Q: What does DFT (PBE) give for ZrTa₄C₅ (R3̄m)?
A: The length of lattice vector a is 3.195 Å, the c-axis length is 39.18 Å, the theoretical density is 12.59 g/cm^3, the average nearest-neighbor distance is 2.249 Å, the shortest bond length from Zr to its first coordination sphere is 2.322 Å and the distance from zirconium to the furthest atom in its first coordination sphere is 2.322 Å.

Task: estimate the DFT (PBEsol) result for TiCrAlC (P3m1) (pressurized to 4 GPa).
Answer: length of lattice vector a 2.898 Å, c-axis length 26.03 Å, theoretical density 4.871 g/cm^3, average nearest-neighbor distance 2.162 Å, shortest bond length from Al to its first coordination sphere 2.632 Å and distance from aluminum to the furthest atom in its first coordination sphere 2.898 Å